{"formula": "CaTlBr3", "sg": "Pm-3m", "case": "using the CsCaBr3 cell parameters", "xc": "DFT-PBEsol", "conduction-band effective mass [m0]": 0.47}
{"formula": "WTiO5", "sg": "Pmc21", "case": "strained +1.5% in shear between [001] and [010]", "xc": "DFT-PBEsol", "remark": "doubtful: the cell may not be fully relaxed", "conduction-band effective mass [m0]": 0.99}